First-principles data

the reaction Al(CH3)2Cl* + RhF6* → Al(CH3)2ClF* + RhF5* on Al/Rh-terminated RhAl(110) was studied in rev-vdW-DF2 (remark: this method puts whole depositions too far uphill), where its reaction energy (each species adsorbed separately) equals -3.69 eV.

The reaction BCl3 → BCl2* + Cl* (with further changes of bonds, opening one of the surface's Si-Ge bonds) on Si0.5Ge0.5(100)-(2×1), with one Cl on each dimer atom (1.22 nm² cell) was studied in r2SCAN+rVV10 (remark: not checked against measurements; one random arrangement of the alloy; other bonds change too), where its reaction energy (from the separated reactants to the adsorbed products) equals 0.89 eV.

Within optB88-vdW//rev-vdW-DF2, *SiH<sub>2</sub>Br → *SiH<sub>2</sub> + *Br on NbSi<sub>2</sub>(10-12) (Si-terminated) (remark: not checked against measurements) is found to have a reaction energy (each species adsorbed separately) of -0.60 eV.

Within rev-vdW-DF2//r2SCAN+rVV10, the reaction C6H9* + H2O → hexyne + OH* at a full inhibitor layer of 3-hexyne (bound by hexyne → C6H9* + ½ H2; 2.7 per nm²) on bare Cu(111) surface (1.48 nm² cell) (remark: r2SCAN+rVV10 missed its lab check on layers' densities and losses) is found to have a reaction energy (from the separated reactants to the adsorbed products) of -0.77 eV, a reaction energy (from the separated reactants to the separated products) of 0.56 eV and a desorption energy of the gaseous product of 1.33 eV.

dissociation of adsorbed CO<sub>2</sub> into CO* and O* on Al-terminated θ-CuAl<sub>2</sub>(001) was studied in r2SCAN+rVV10//rev-vdW-DF2 (remark: not checked against measurements), where its reaction energy (each species adsorbed separately) equals -0.55 eV.

the elementary step Co(CH<sub>2</sub>CHCH<sub>2</sub>)* → Co* + CH<sub>2</sub>CHCH<sub>2</sub>* on the Al/Co-terminated CoAl(110) slab was studied in RPBE//rev-vdW-DF2 (remark: this method puts whole depositions too far uphill; the program warned about an electronic state; may include the slab's own magnetism), where its reaction energy (each species adsorbed separately) equals 0.22 eV.

The reaction Ru(tmm)(CO)3 → Ru(tmm)(CO)2* + CO (Ru(tmm)(CO)3 = tricarbonyl(trimethylenemethane)ruthenium) at a full inhibitor layer of trichloro(propyl)silane (bound by Si(nPr)Cl3 + H* → SiC3H7Cl2* + HCl; 2.6 per nm²) on NH<sub>2</sub>/NH-terminated amorphous Si<sub>3</sub>N<sub>4</sub> (4.3 NH<sub>2</sub>/nm², 4.3 NH/nm²) (1.16 nm² cell) was studied in ωB97M-V//r2SCAN+rVV10 (remark: not checked against measurements; its edge-sharing tetrahedra may be unusually reactive; one patch of a glass that a learned potential made; the slab has a lower form), where its reaction energy (from the separated reactants to the adsorbed products) equals 0.80 eV and its reaction energy (from the separated reactants to the separated products) equals 0.99 eV.

Within rev-vdW-DF2, dissociation of adsorbed SiClF into adsorbed SiCl and an adsorbed F atom on Si-terminated MnP-type RhSi(011) (axes b < a < c) (remark: not checked against measurements) is found to have a reaction energy (each species adsorbed separately) of 0.04 eV.

The reaction BuPO3H2 → O2P(OH)Bu* + H* (by O-H scission; BuPO3H2 = butylphosphonic acid) on bare TiSi<sub>2</sub>(001) in the C54 phase (1.57 nm² cell) was studied in r2SCAN+rVV10 (remark: not checked against measurements; other bonds change too; the slab has a lower form), where its reaction energy (from the separated reactants to the adsorbed products) equals -2.49 eV.

The reaction O-SiH2(NHtBu)* + NH3 → O-SiH2(NH2)* + tBuNH2 (co-reactant's ligand exchange; following O-H* + SiH2(NHtBu)2 → O-SiH2(NHtBu)* + tBuNH2; the grafted Si is bonded to one O of the surface) on α-cristobalite SiO2(101) with 4.9 single silanols per nm² (1.63 nm² cell) was studied in rev-vdW-DF2//r2SCAN+rVV10 (remark: not checked against measurements; the by-product is still bonded), where its reaction energy (from the separated reactants to the adsorbed products, before desorption) equals 0.05 eV and its desorption energy of the gaseous product equals 0.38 eV.

the reaction SiF<sub>2</sub>I* → SiF<sub>2</sub>* + I* on Ru/Si-terminated CsCl-type RuSi(110) was studied in RPBE//rev-vdW-DF2 (remark: not checked against measurements), where its reaction energy (each species adsorbed separately) equals -0.05 eV.

Within r2SCAN+rVV10//rev-vdW-DF2, the loss of one H atom from adsorbed CHCHO to the Rh(211) surface, leaving CHCO* and H* (remark: not checked against measurements; the slab's lower magnetic state isn't used) is found to have a reaction energy (each species adsorbed separately) of -0.82 eV.

the surface reaction CHCHCHC_ads → CHCHC_ads + CH_ads on Mo<sub>3</sub>Si(110), Si termination was studied in rev-vdW-DF2 (remark: not checked against measurements), where its reaction energy (each species adsorbed separately) equals 0.10 eV.

the reaction TaNI2* → TaI2* + N* on N-terminated ε-TaN(10-11) was studied in optB88-vdW//rev-vdW-DF2 (remark: this method puts whole depositions too far uphill), where its reaction energy (each species adsorbed separately) equals 1.06 eV.

the surface reaction Co(CO)(NO)(ads) → Co(NO)(ads) + CO(ads) on Co/Si-terminated CoSi(100) with preadsorbed Si at a coverage of 15.4 nm⁻² (1.17 nm² cell) was studied in r2SCAN+rVV10//rev-vdW-DF2 (remark: this method puts whole depositions too far uphill; the surface itself rearranges; the layer rearranges into a higher form than its reference, and a lower one may exist; the slab's lower magnetic state isn't used), where its reaction energy (each species adsorbed separately) equals 0.10 eV.

the dissociation of adsorbed HCN into adsorbed CH and N on the Al/Ir-terminated IrAl(110) surface was studied in rev-vdW-DF2 (remark: not checked against measurements), where its reaction energy (each species adsorbed separately) equals 0.41 eV.

Within RPBE//rev-vdW-DF2, the reaction Hf(N(CH3)2)2(NH3)* → Hf(N(CH3)2)(NH3)* + N(CH3)2* on Hf/N-terminated HfN(100) (remark: this method puts whole depositions too far uphill; the program warned about an electronic state) is found to have a reaction energy (each species adsorbed separately) of 0.73 eV.

Within r2SCAN+rVV10//rev-vdW-DF2, the reaction CH3CH2C* → CH3CHC* + H* on Mo/Si-terminated tetragonal MoSi2(110) (remark: not checked against measurements) is found to have a reaction energy (each species adsorbed separately) of 0.41 eV.

Within HSE06-D3(BJ)//r2SCAN+rVV10, the reaction O-H* + HfCl4 → O-HfCl3* + HCl on amorphous Si2N2O with 1.7 NH2, 3.4 OH and 3.4 NH per nm² (1.18 nm² cell) (remark: not checked against measurements; its edge-sharing tetrahedra may be unusually reactive; one patch of a glass that a learned potential made; the slab has a lower form) is found to have a reaction energy (from the separated reactants to the separated products) of -0.54 eV.

The reaction WF5* → WF4* + F* (further dissociation; following WF6 → WF5* + F*; the grafted W is bonded to four Mo of the surface) on bare Mo(110) surface (1.12 nm² cell) was studied in RPBE//r2SCAN+rVV10 (remark: not checked against measurements), where its reaction energy equals -0.61 eV.

The reaction O-[C4H12NSi]* + AlMe3 → O-AlMe2* + [C4H12NSi]Me (AlMe3 = trimethylaluminium) at a full inhibitor layer of bis(dimethylamino)dimethylsilane (bound by SiMe2(NMe2)2 + H* → SiC4H12N* + C2H7N; 1.8 per nm²) on amorphous Al<sub>2</sub>O<sub>3</sub> surface bearing 7.2 OH groups per nm² (1.11 nm² cell) was studied in optB88-vdW//r2SCAN+rVV10 (remark: not checked against measurements; one patch of a glass that a learned potential made; the slab has a lower form), where its reaction energy (from the separated reactants to the adsorbed products) equals -0.72 eV and its reaction energy (from the separated reactants to the separated products) equals 0.06 eV.

Within optB88-vdW//r2SCAN+rVV10, the reaction HfCl4 → HfCl3* + Cl* at a full inhibitor layer of ethanethiol (bound by EtSH → C2H5S* + ½ H2; 6.1 per nm²) on bare W(110) surface (1.48 nm² cell) (remark: not checked against measurements; a product has no bond to the surface, and might desorb; other bonds change too; the inhibitors move aside, over an unknown barrier) is found to have a reaction energy (from the separated reactants to the adsorbed products) of -0.99 eV.

Within RPBE//rev-vdW-DF2, the reaction Ru(CH2CHCCH2)* → Ru* + CH2CHCCH2* on Ru(10-15) (remark: this method puts whole depositions too far uphill) is found to have a reaction energy (each species adsorbed separately) of 0.09 eV.

Within r2SCAN+rVV10, the etch step (*Si)2SnCl2 → the surface without it + SnCl2(g) (SnCl2 leaving; once the site has reacted with 1 Cl2; Sn in place of the reacting Si atom) on chlorine-passivated Si(100)-2×1 surface with one chlorine atom on each dimer atom (1.18 nm² cell) (remark: this method missed its lab check on desorption; includes the strain of a crowded layer) is found to have a reaction energy (to the separated products) of 0.96 eV.